Calculated properties

When C₁₈H₁₆O₄S₂ (P2₁/c) (at 4 GPa) is calculated with r2SCAN+D4, the computed electronic band gap is 2.77 eV.
We ran SOGGA on Al₈As₇Sb (I-42m) and found that its computed minimum direct energy gap is 1.097 eV.
We ran r2SCAN meta-GGA on Fe2PtNi3 (P4/mmm) (-1.6% biaxial strain in the (001) plane) and found that its DOS near E_F (about ±0.2 eV) is 0.872 states/eV per atom, its spin polarization near the Fermi level is -60.23 % and its maximum spin magnetic moment on a single atom is 2.917 μB.
When ScU₃Cu₈Si₈ (scandium uranium copper silicide) (I4mm) (+4.5% biaxial strain in the (001) plane) is calculated with BEEF-vdW, the magnetic moment is 0.34 Bohr magnetons per atom.
We ran rev-vdW-DF2 on InSbSSe₂ (P3m1) (+0.5% uniaxial strain along [11-20]) and found that its V/N is 25.6 Å3/atom.
We ran r2SCAN+SOC on MgLa2CrO6 (R-3) (+1.6% biaxial strain in the (0001) plane) and found that its DOS near E_F (about ±0.2 eV) is 0.515 states/eV per atom, its maximum spin magnetic moment on a single atom is 2.058 μB and its maximum absolute site-resolved orbital moment m_orb is 0.054 μB.
We ran r2SCAN meta-GGA on intermetallic MnRu₂PtNi₄ (P4/mmm) and found that its DOS near E_F (about ±0.2 eV) is 0.929 states/eV per atom, its spin polarization near the Fermi level is -26.15 % and its maximum spin magnetic moment on a single atom is 3.666 μB.
When intermetallic Sc₂Ni₂Zn (Immm) (at 2 GPa) is calculated with r2SCAN meta-GGA, the largest Ni–ligand distance in the first coordination shell is 2.790 angstrom and the relative volume variation is -1.694 %.
We ran rev-vdW-DF2 on CH4N2Se (P4/nmm) (at 0.5 GPa) and found that its V/N is 11.7 Å3/atom.
When intermetallic Ti₃Pb₅ (Pmmm) is calculated with PET-OMat-S (machine-learned potential), the V/N is 24.5 Å3/atom.
When PtV₂S₆ (platinum vanadium sulfide) (C2/m) (+2% uniaxial strain along [010], other dimensions held) is calculated with HSE06+D3(BJ), the DOS near E_F (about ±0.2 eV) is 0.145 states/eV per atom.
When LuScNb₂Si₂ (lutetium scandium niobium silicide) (P2₁/m) is calculated with HSE06 hybrid DFT, the DOS near E_F (about ±0.4 eV) is 0.591 states/eV per atom.
When MgAg₂ZrSe₄ (magnesium silver zirconium selenide) (I-4) (on the lattice of MgAg2TiSe4) is calculated with HSE06 hybrid DFT, the c13 is 55.11 GPa, the c33 is 62.69 GPa, the c44 is 9.04 GPa, the Poisson's ratio (Voigt–Reuss–Hill average) is 0.438, the v_L (polycrystal) is 3.670 km/s and the transverse wave speed c_T in a polycrystalline solid is 1.220 km/s.
We ran r2SCAN meta-GGA on intermetallic W₆NiGa (Pm-3) and found that its V/N is 15.0 Å3/atom.
We ran DFT (PBEsol) on Ti₃CrCN (Amm2) (on the lattice of Ti3MoCN) and found that its DOS near E_F (about ±0.2 eV) is 0.524 states/eV per atom, its spin polarization near the Fermi level is -4.91 % and its maximum spin magnetic moment on a single atom is 0.662 μB.
When BaSr3Pt4Te4 (C2/m) (+0.5% uniaxial strain along [010]) is calculated with HSE06 hybrid DFT, the V/N is 27.1 Å3/atom.